Simulation summary

[DFT (r2SCAN)] W2C (P-31m, trigonal), Hf dissolved, rich limits set by the pure elements or spontaneous vacancies, ignoring other compounds (remark: this method missed its lab check): W-rich equilibrium activation enthalpy of diffusion via V_W, with its most stable site as the zero of energy = 4.38 eV, equilibrium Ea for W-vacancy-assisted diffusion from the ground-state site, C-rich = 4.34 eV